{"formula": "ZrCuSi", "sg": "Pnma", "case": "r2SCAN structure, axes b < a < c", "xc": "r2SCAN + Boltzmann transport with a constant mean free path", "remark": "this method missed its lab check", "apparent charge-carrier density from the modulus of the mean Hall constant at 295 K [×10²² cm⁻³]": 2.20, "Hall mobility per nm of mean free path at 295 K [cm²/Vs]": 1.46}
{"formula": "the reaction Zr(Cp)* → Zr(cyclo[CCHCHCHCH])* + H* on Si-terminated ZrSi2(021) (axes c < a < b)", "xc": "harmonic transition-state theory on rev-vdW-DF2", "remark": "this method missed its lab check on barriers", "log10 of the forward rate coefficient in s⁻¹ at 200 °C": -5.3, "log10 of the forward rate coefficient in s⁻¹ at 300 °C": -2.3, "log10 of the forward rate coefficient in s⁻¹ at 400 °C": -0.1, "log10 of the reverse rate constant in s⁻¹ at 300 °C, per site at unit coverages": 0.4}
{"formula": "bare bixbyite Y2O3(111)", "case": "ligand transfer O* + SOCl2 → O-SOCl* + Cl*, which hands Cl to a top Y atom (originally bonded to 5 O), 1.94 nm² cell", "xc": "transition-state theory on ωB97M-V//r2SCAN+rVV10", "remark": "not checked against measurements; a lower path may exist", "base-10 logarithm of the forward rate per unoccupied site in s⁻¹, from the gas at 1 Torr, 350 °C": 4.5, "log10 of the rate coefficient in s⁻¹ for crossing the activation barrier from the adsorbed state, 150 °C": 4.8, "log10 of the rate coefficient in s⁻¹ for crossing the activation barrier from the adsorbed state, 250 °C": 6.2, "log10 of the rate coefficient in s⁻¹ for crossing the activation barrier from the adsorbed state, 350 °C": 7.2}
{"formula": "monoclinic HfO2", "sg": "P21/c", "case": "Si on Hf's site next to interstitial N, charge -1, at a 4-fold site of O, C1 symmetry, local vibrational mode: the 4th highest of 4, shared by the defect's Si and N", "xc": "r²SCAN", "remark": "may lie within the host's longitudinal optical band", "mode kinetic energy fraction on the defect N": 0.46, "mode kinetic energy fraction on the defect Si": 0.22, "KE(O)/KE(mode) for O at 1.65 Å from defect Si (higher ratio of 2 such atoms)": 0.07, "fractional contribution to the mode's kinetic energy from the smaller contributor of 2 oxygen atoms 1.65 Å from the defect's silicon": 0.04, "fraction of the mode's kinetic energy on one O atom 1.69 Å from the defect Si atom": 0.03, "fraction of the mode's kinetic energy on one O atom 1.45 Å from the defect N atom": 0.02}
{"formula": "In-Ga-Zn oxide (amorphous, 4:1:1 metal atomic ratio)", "case": "In atom (bonded to 5 O; 2.87 Å from the defect) at an O vacancy (charge 0; the missing O was bonded to 3 In; nearest metals In at 1.5 Å, In at 1.9 Å, In at 2.9 Å, In at 3.5 Å and In at 3.7 Å)", "xc": "r²SCAN", "remark": "not checked against measurements; a learned potential made the glass; the structure isn't a minimum in HSE06; with the core hole its sign may differ", "initial-state indium 1s core-electron binding energy minus its mean value in the film without defects [eV]": 0.23, "change in the atom's initial-state In 1s binding energy on introducing the defect [eV]": 0.37}
{"formula": "aqueous-phase Si–Si bond scission by water (aided by NH3) in the Si(SiH3)F2-SiH3 cluster model of Si", "case": "with 3 extra explicit water molecules and 1 M etchant, via an associative route", "xc": "ωB97M-V/SMD//B3LYP-D4", "remark": "this method missed its lab check", "Gibbs energy change ΔG for forming the prereaction complex from the separated reactants at 25 °C [kJ/mol]": 17.2, "relative Gibbs free energy of TS1 (Si-O bond forming and 2 H transfers, 25 °C, separated reactants set to zero) [kJ/mol]": 33.5, "Gibbs free energy of the intermediate (adduct) relative to the separated reactants at 25 °C [kJ/mol]": -20.1, "Gibbs energy ΔG of the second TS (silicon–silicon bond cleavage and hydrogen transfer) relative to the separate reactants at 25 °C [kJ/mol]": 25.4, "Gibbs energy ΔG of the post-reactive complex relative to the reactants at infinite separation (25 °C) [kJ/mol]": -134.1}
{"formula": "amorphous In-Ga-Zn oxide (In:Ga:Zn = 2:1:2)", "case": "O atom (bonded to 2 In, 1 Ga and 1 Zn; 3.17 Å from the defect) at interstitial H (charge -1; as H on metal; nearest metals Zn at 1.6 Å, Zn at 1.7 Å, Ga at 2.8 Å, Zn at 3.3 Å and Ga at 3.3 Å)", "xc": "r²SCAN", "remark": "not checked against measurements; a learned potential made the glass; usually not the lowest form at this charge; without the cell's charged background, about 0.2 eV higher per unit of positive charge; with the core hole its sign may differ", "initial-state oxygen 1s core-electron binding energy minus its mean value in the film without defects [eV]": 0.26, "change in the atom's initial-state O 1s binding energy on introducing the defect [eV]": 0.02}
{"formula": "initially bare rutile TiO2(110), after replacing 5.2 O per nm² by 2 F each", "case": "1.15 nm² cell", "xc": "HSE06//r2SCAN+rVV10", "remark": "sensitive to the slab's thickness", "change in the vacuum level from the unmodified surface, with potentials aligned deep in the slab [eV]": 1.88}
{"formula": "the gas-phase dissociative ionization e⁻ + AlMe(AsH3) → Al(AsH3)⁺ + CH3 + 2 e⁻", "xc": "PBE0-D3(BJ)//ωB97X-D3(BJ)", "remark": "not checked against measurements", "thermodynamic threshold (T = 0 K) [eV]": 8.28}
{"formula": "SiHBr* → SiBr* + H* on the Si-terminated Mo3Si(110) surface", "xc": "optB88-vdW//rev-vdW-DF2", "remark": "not checked against measurements", "reaction energy with each species adsorbed separately [eV]": 0.25}
{"formula": "one Au atom on free-standing graphene with a single C vacancy", "xc": "r2SCAN+rVV10", "remark": "this method missed its lab check", "E_ads at the most favorable site, referenced to the isolated atom, positive for binding [eV]": 2.74, "penetration transition-state energy vs. free atom [eV]": -0.17, "lowest-energy-site energy with respect to bulk gold [eV]": 1.08, "energy at the through-sheet saddle point with respect to bulk gold [eV]": 3.65, "energy relative to an adatom on the pristine sheet at its deepest site [eV]": -2.24, "energy difference between the penetration transition state and an adatom on the pristine sheet, positive if the transition state is higher [eV]": 0.33}
{"formula": "rutile TiO2 with 1 Al_Ti and 1 Li_i per 16-f.u. cell", "case": "most stable of the configurations tested, unstressed, monoclinic Cm, axes as in ideal rutile with a ≤ b", "xc": "r2SCAN+rVV10", "remark": "this method missed its lab check; the rutile cell can't hold a distortion that may lower it; undoped rutile TiO2 comes out much too soft", "polar soft-mode frequency ωSM along a [cm-1]": 107, "ω_soft (E ∥ b) [cm-1]": 89, "frequency of the soft mode polarized along c [cm-1]": 96, "Δε_soft/ε_ion along a": 0.10, "soft-mode fraction of the ionic dielectric tensor component ε_ion,bb": 0.17, "Δε_soft/ε_ion along c": 0.23}
{"formula": "otherwise H-covered Si(110)", "case": "reaction SiF4(g) → SiF3* + F* (dissociative adsorption) at two bonded surface atoms (bare Si and bare Si), 1.25 nm² cell", "xc": "RPBE//r2SCAN+rVV10", "remark": "not checked against measurements", "energy change on reactant adsorption (adsorbed minus separated) [eV]": 0.15, "reaction energy relative to the separated reactants [eV]": -1.25}
{"formula": "clean Pt(111) surface", "case": "pyridine adsorbed, supercell area of 1.07 nm²", "xc": "transition-state theory on r2SCAN+rVV10", "remark": "its electronic state is in doubt", "kB T² d ln k_des/dT for molecular desorption at 250 °C [eV]": 2.05, "log10 of the prefactor of molecular desorption in s⁻¹ at 250 °C": 19.1, "log10[k_des,mol (s⁻¹)] at 150 °C": -5.3, "log10[k_des,mol (s⁻¹)] at 250 °C": -0.6, "log10[k_des,mol (s⁻¹)] at 350 °C": 2.6, "log10[k_des,mol (s⁻¹)] at 450 °C": 4.8}
{"formula": "amorphous In-Zn oxide (In:Zn = 1:3)", "case": "Zn atom (bonded to 4 O; 2.90 Å from the defect) at interstitial H (charge +1; as a hydroxyl; nearest metals Zn at 2.4 Å, Zn at 2.4 Å, Zn at 2.5 Å, Zn at 2.9 Å and Zn at 2.9 Å)", "xc": "HSE06 on r2SCAN geometries", "remark": "such values missed their lab check; a learned potential made the glass", "QCC C_Q for Zn-67 [MHz]": 33.1}
{"formula": "amorphous In-Ga-O with In:Ga = 1:2", "case": "O atom (neighbours Ga at 1.84 Å (which has 3 O), Ga at 1.94 Å (5 O), Ga at 2.04 Å (5 O); 3.88 Å from the defect) at an O vacancy holding one H (charge 0; as H on metal; the missing O was bonded to 3 In and 1 Ga; nearest metals Ga at 1.8 Å, In at 2.2 Å, In at 2.4 Å, In at 2.8 Å and Ga at 3.0 Å)", "xc": "LAK on r2SCAN geometries", "remark": "not checked against measurements; a learned potential made the glass; this form is never the stable one in HSE06", "isotropic hyperfine interaction constant of the ¹⁷O nucleus [MHz]": -70.0, "principal value of A(¹⁷O) with the smallest magnitude [MHz]": -54.0, "intermediate-magnitude ¹⁷O A-tensor principal component [MHz]": -54.0, "¹⁷O hyperfine principal value (largest in magnitude) [MHz]": -103}
{"formula": "Cl at the grain boundary of a Σ5 (001) twist bicrystal of fcc Cu", "case": "sitting substitutionally on Cu positions, solute excess counted as 3.13 solute atoms per nm²", "xc": "PBEsol + Landauer transport", "remark": "the same calculation in r2SCAN missed its lab check on pure metals' clean boundaries; the solute changed the boundary's structure; may not be converged", "solute-induced increase in specific grain boundary resistance [fΩ m²]": 0.403, "RA product [fΩ m²]": 0.564, "mean reflection coefficient for electrons [%]": 38.5, "Landauer conductance divided by cross-sectional area [×10¹⁵ S/m²]": 0.6824}
{"formula": "model 2 of an amorphous SiO2 film on amorphous InGaZnO4", "case": "In atom (bonded to 5 O at 2.04 to 2.22 Å; 0.2 Å into the amorphous SiO2 from the interface) in a stack", "xc": "r2SCAN ΔSCF on HSE06 geometries", "remark": "atoms' shifts narrowly missed their lab check; one small model of the interface; includes this model's interface dipole", "core-level shift (CLS) of In 3d from its mean binding energy at interior sites of the amorphous InGaZnO4 [eV]": 1.04}
{"formula": "an O vacancy near the interface of amorphous Al2O3 on amorphous InGa3Zn2O8", "case": "2.8 Å into the amorphous InGa3Zn2O8 from interface 2, at a site bonded to 3 Ga + 1 Zn, Fermi level at the VBM of amorphous InGa3Zn2O8, against O2 molecules", "xc": "HISS", "remark": "one site in one model; a lower structure may be missing; not checked against measurements", "formation energy (q = +2) [eV]": -3.40}
{"formula": "aqueous-phase hydrolysis of the Si-C linkage by water in the Si(NH2)3-CH2SiH3 cluster representing SiCN", "case": "3 additional explicit water molecules, pure water, associative mechanism", "xc": "PBE0-D3(BJ)/SMD//B3LYP-D4", "remark": "this method missed its lab check", "Gibbs energy ΔG of the post-reactive complex relative to the reactants at infinite separation (25 °C) [kJ/mol]": -94.3}
{"formula": "gaseous Ni(Me-amd)2", "case": "Me-amd: N,N'-dimethylacetamidinato", "xc": "ωB97M(2)//PBE0-D3(BJ)", "energy of the triplet relative to the singlet [kJ/mol]": 81.8}
{"formula": "amorphous SiO2 surface carrying 4.1 × 10¹⁴ OH/cm²", "case": "band of the Si-O stretch of OH bonded to Si (mixed with the motion of the slab's own bonds; 4 modes per cell) at the reacting site before the step O-H* + SiMe2(NMe2)2 → O-SiMe(NMe2)2* + CH4, simulation cell of 1.5 nm²", "xc": "rev-vdW-DF2", "remark": "one small patch, and a learned potential made the glass", "mean length of the bonds involved in the stretch [Å]": 1.633}
{"formula": "gaseous Al(O2CH)3⁻", "case": "doublet, rearranged, anion of: tris(formato)aluminium", "xc": "ωB97X-D3(BJ)", "remark": "the ion is at best metastable", "zero-point energy [eV]": 1.931}
{"formula": "polar Pca2_1 Hf0.5Zr0.5O2(001) slab between the Mo faces of two MoN(0001) electrodes shorted together", "case": "8-cation-plane slab with ordered cations, MoN in the NiAs structure epitaxially strained to the slab, atomically abrupt contacts, no domain walls, zero of polarization at cubic fluorite", "xc": "LDA on r2SCAN+rVV10 geometries", "remark": "the same calculation in r2SCAN+rVV10 missed its lab check; the electrode is strained by up to 8.1%; includes any change in the interface's bonding", "electron barrier with polarization pointing away from the electrode minus that with it pointing toward the electrode [eV]": -0.70}